{"formula": "aminated monoclinic HfO2(001), with 3.8 bridging NH2 and 3.8 bridging OH per nm²", "case": "reaction C4H9S* + H* → BuSH at a full inhibitor layer of butanethiol (bound by BuSH + NH2* → C4H9S* + NH3; 3.8 per nm²), 1.06 nm² cell", "xc": "transition-state theory on HSE06-D3(BJ)//r2SCAN+rVV10", "remark": "r2SCAN+rVV10 missed its lab check on layers' densities and losses; a lower path may exist; the slab has a lower form", "Arrhenius E_a of the forward reaction at 250 °C [eV]": 1.14, "log10 of the forward rate coefficient in s⁻¹ at 250 °C": 2.7, "log10 k_r (reverse reaction, k_r in s⁻¹) at 250 °C": 8.1}